crystal  space group  system  theory  result
MgO(1 1 0)  Fm-3m, cubic  outermost layer MgO, subsurface MgO  r²SCAN  outward displacement of the outermost Mg atoms relative to the slab centre -0.13 angstrom; outward displacement of the outermost O atoms relative to the slab centre -0.05 angstrom
InPd6V(1 0 1)  P4/mmm, tetragonal  outermost layer half a plane of PdIn, subsurface Pd  r²SCAN  outward displacement of the outermost In atoms relative to the slab centre -0.11 angstrom; outward displacement of the outermost Pd atoms relative to the slab centre -0.17 angstrom
CuFeMnGe2(0 0 1)  Pmma, orthorhombic  outermost layer half a plane of Cu, subsurface Fe  r²SCAN  outward displacement of the outermost Cu atoms relative to the slab centre -0.64 angstrom
V5B6  Cmmm  (131) surface, ending in B over V2B2  r²SCAN  outward displacement of the outermost B atoms relative to the slab centre -0.04 angstrom
ZrPt  Pm-3m  (100) surface, ending in half a plane of Pt over Zr  r²SCAN  outward displacement of the outermost Pt atoms relative to the slab centre -0.22 angstrom
DyRh3B2  P6/mmm  (0001) surface, ending in half a plane of DyB2 over 3 Rh  r²SCAN  outward displacement of the outermost Dy atoms relative to the slab centre -0.06 angstrom; outward displacement of the outermost B atoms relative to the slab centre -0.36 angstrom
NaZnSO4F(1 0 0)  C2/c, monoclinic  outermost layer O, subsurface O and NaZnSF  r²SCAN  outward displacement of the outermost O atoms relative to the slab centre 0.02 angstrom
Cr2SrRb2O8(01-12)  R-3m, rhombohedral  outermost layer O, subsurface Rb  r²SCAN  outward displacement of the outermost O atoms relative to the slab centre -0.01 angstrom
Ca5Si3(1 0 1)  I4/mcm, tetragonal  outermost layer half a plane of Ca, subsurface Ca and Si  r²SCAN  outward displacement of the outermost Ca atoms relative to the slab centre -0.13 angstrom
NiCo4(1 0 1)  I4/m, tetragonal  outermost layer half a plane of Ni, subsurface Co  r²SCAN  outward displacement of the outermost Ni atoms relative to the slab centre -0.14 angstrom
Sr2LaTa3O11  Immm  (100) surface, ending in Sr2LaTa3O11 over Sr2LaTa3O11  r²SCAN  outward displacement of the outermost Ta atoms relative to the slab centre -0.13 angstrom; outward displacement of the outermost Sr atoms relative to the slab centre -0.05 angstrom; outward displacement of the outermost La atoms relative to the slab centre -0.26 angstrom
C15 Rh2La(1 1 1)  -  outermost layer half a plane of Rh, subsurface La  r²SCAN  outward displacement of the outermost Rh atoms relative to the slab centre -0.09 angstrom
Nb2PdS6  C2/m  (20-1) surface, ending in S over 2 S  r2SCAN+rVV10  outward displacement of the outermost S atoms relative to the slab centre 0.02 angstrom
PtRh2Ti3(1 3 1)  Cmmm, orthorhombic  outermost layer PtRh2Ti3, subsurface PtRh2Ti3  r²SCAN  outward displacement of the outermost Ti atoms relative to the slab centre 0.04 angstrom; outward displacement of the outermost Rh atoms relative to the slab centre -0.22 angstrom; outward displacement of the outermost Pt atoms relative to the slab centre -0.15 angstrom
AgMn4O8  I4/m  (100) surface, ending in half a plane of Ag over O  r²SCAN  outward displacement of the outermost Ag atoms relative to the slab centre -0.67 angstrom
Y5Ir2O12  C2/m  (100) surface, ending in 2 Y over 2 O  r²SCAN  outward displacement of the outermost Y atoms relative to the slab centre -0.32 angstrom
SrZn2Sn2  P21/m  (11-2) surface, ending in ZnSn over Zn  r²SCAN  outward displacement of the outermost Sn atoms relative to the slab centre 0.25 angstrom; outward displacement of the outermost Zn atoms relative to the slab centre -0.26 angstrom
δ-SnAu(0001)  P6_3/mmc, hexagonal  outermost layer half a plane of Sn, subsurface Au  r²SCAN  outward displacement of the outermost Sn atoms relative to the slab centre 0.03 angstrom
NiSb2F8(1 1 -1)  C2/c, monoclinic  outermost layer half a plane of F, subsurface Sb  r2SCAN+U  outward displacement of the outermost F atoms relative to the slab centre 0.60 angstrom
MnScAsO(1 0 0)  P4/nmm, tetragonal  outermost layer MnScAsO, subsurface MnScAsO  r²SCAN  outward displacement of the outermost Sc atoms relative to the slab centre -0.43 angstrom; outward displacement of the outermost Mn atoms relative to the slab centre 0.28 angstrom; outward displacement of the outermost As atoms relative to the slab centre 0.21 angstrom; outward displacement of the outermost O atoms relative to the slab centre -0.24 angstrom
Bi2PtY5(0 0 1)  Pnma, orthorhombic  outermost layer 2 Y, subsurface Y  r2SCAN+rVV10  outward displacement of the outermost Y atoms relative to the slab centre -0.13 angstrom
NiCoAs4(1 0 0)  P2/m, monoclinic  outermost layer half a plane of Ni, subsurface As  r²SCAN  outward displacement of the outermost Ni atoms relative to the slab centre -0.50 angstrom
Al2Co3Mo(1 0 3)  P4/mmm, tetragonal  outermost layer Al2Co3Mo, subsurface Al2Co3Mo  r²SCAN  outward displacement of the outermost Co atoms relative to the slab centre 0.01 angstrom; outward displacement of the outermost Al atoms relative to the slab centre 0.07 angstrom; outward displacement of the outermost Mo atoms relative to the slab centre -0.21 angstrom
Zn2Pt2YBa(10-11)  P-3m1, trigonal  outermost layer half a plane of Y, subsurface Pt  r²SCAN  outward displacement of the outermost Y atoms relative to the slab centre -0.37 angstrom